A neutral Mo vacancy (site 2 of 2) in TiMo3S8 [P-6m2] (36-atom cell) was studied in PBE+D3(BJ), where its density of states within about 0.4 eV of the Fermi level equals 0.380 states/eV per atom. WSTe [R3m, no. 160] was studied in HSE06@PBE, where its theoretical band gap equals 0.87 eV.